Simulation summary

[HISS] α-oxygen (O), +2% uniaxial strain along [010], other dimensions held (remark: doubtful: a control may not isolate what it is meant to, or may not be quite as described): calculated bandgap energy = 5.69 eV